First-principles data

HfMoSe2Te2, sheet / WC (remark: doubtful: differences from other cells or methods may come from unequal k-meshes, smearings or other settings) / net magnetic moment 0.00 μB per atom